cubic Ba$_2$GaO$_6$Sb (Fm$\bar{3}$m, No. 225) | GW (G0W0@r²SCAN) | calculated band gap 2.6 eV